Simulation summary

hydroxylated α-cristobalite SiO2(101) (single silanols, 4.9 OH/nm²), O atom (in CHCl3MoO2; bonded to C and Mo; accepting an H bond from O; one of 2 alike) of the adsorbed product of the step O-MoCl4* + HCOOH → O-MoCl3(O2CH)* + HCl (earlier: MoCl5 binds at O-H and loses Cl as HCl), surface coverage 0.61 nm⁻²
functional: PBEsol ΔSCF on r2SCAN+rVV10 geometries
remark: its lab check passed, but had no case like this; the product may have lower forms
O 1s XPS binding energy referred to the vacuum level of the surface before adsorption and calibrated to a single measured peak: 538.77 eV
oxygen 1s core-electron binding energy shift (ΔCEBE) from the same level in the substrate: 0.83 eV